When hexagonal close-packed silver is calculated with DFT-PBE, the ρ$_{0}$ × λ (∥ c) is 9.012 10⁻¹⁶ Ω m².
When Nb$_{2}$MoN$_{3}$ (P-6m2, No. 187) is calculated with DFT-PBEsol, the ρ$_{0}$ × λ (∥ c) is 16.56 10⁻¹⁶ Ω m².